{"compound": "hafnium silicate", "space_group": "I41/amd", "system": "hafnium-site ruthenium (RuHf), 1/8 substitution", "method": "SevenNet-0 (machine-learned potential)", "substitution energy [eV]": 9.76}
{"compound": "ordered Cd0.5Hg0.125Zn0.375Se", "space_group": "P3m1", "system": "selenium-site antimony (SbSe) (site 4 of 8), 1/24 substitution", "method": "MS1", "remark": "doubtful: it includes the strain energy of another functional's geometry", "substitution energy [eV]": 2.40}
{"compound": "ordered In0.5Ga0.5P0.5Sb0.5", "space_group": "P3m1", "system": "phosphorus-site silicon (SiP), 1/9 substitution", "method": "optPBE-vdW", "substitution energy [eV]": 1.19}
{"compound": "ordered Si0.5Ge0.5", "space_group": "R3", "system": "germanium-site antimony (SbGe) (next to 2 Ge and 2 Si), 1/16 substitution", "method": "DFT (PBEsol)", "substitution energy [eV]": 0.51}